First-principles data

1L-CdCl<sub>2</sub>/1L-arsenene / HSE06 with r²SCAN's spin-orbit shift / computed lower sheet's gap: 2.12 eV / computed upper sheet's gap: 5.39 eV
P63/mmc Ti2AlN(0001) on Fm-3m Au(111), fit 2 / r²SCAN+rVV10 / work of separation: 4.61 J/m² / shortest distance across: 2.73 Å / contact potential: -0.345 eV
PtSe2 on WSeTe / r²SCAN+rVV10 with HSE06 band edges / electron barrier from the lower sheet into the upper: -0.784 eV
TaO<sub>2</sub>(100) on Ba<sub>2</sub>ZnO<sub>3</sub>(010) / r²SCAN+rVV10 / shortest distance across: 2.79 Å / interface dipole: 2.05 eV
V<sub>3</sub>Sb(100) on cubic TaN(100) / r²SCAN+rVV10 / work of separation: 2.95 J/m² / shortest distance across: 1.93 Å / contact potential: 0.359 eV
monolayer MoSe<sub>2</sub> in contact with Ti(10-11) / r²SCAN+rVV10 with HSE06 band edges (remark: the sheet didn't stay whole; this method failed a lab check: a barrier's change between two contacts, against spectra) / electron barrier: 0.943 eV / hole barrier: 0.863 eV
orthorhombic perovskite-type YAlO<sub>3</sub>(100)–Mo(110) interface / r²SCAN+rVV10 (remark: this method failed a lab check: a work of adhesion's change between two substrates) / work of separation: 1.80 J/m² / work of adhesion (at most twice the metal's surface energy): 1.80 J/m² / contact angle: 118 degrees
Ima2 Sr2In2O5(100) on I-42d CuGaSe2(101) / r²SCAN+rVV10 with HSE06 band edges / valence offset (film less substrate): -0.784 eV / conduction offset (film less substrate): 0.150 eV
I41/amd ScVO4(101) on P-4m2 AlInAs2(112) [zincblende (110)] / r²SCAN+rVV10 / work of separation: 0.612 J/m² / shortest distance across: 1.84 Å / interface dipole: -1.42 eV
V<sub>3</sub>B<sub>4</sub>(001) on Ag<sub>2</sub>SO<sub>4</sub>(001) / r²SCAN+rVV10 (remark: this method failed a lab check: work of separation) / work of separation: 2.55 J/m²
I4/mmm La2BiO2(101) on R-3m RbLaO2(10-14), fit 2 / r²SCAN+rVV10 with HSE06 band edges (remark: this method failed a lab check: a barrier's change between two metals on one substrate) / electron barrier: 1.77 eV / hole barrier: 2.98 eV
R-3m B13C2(01-12) on Pm-3m AuZn(110) / r²SCAN+rVV10 / work of separation: 2.80 J/m² / shortest distance across: 2.02 Å / contact potential: 0.0770 eV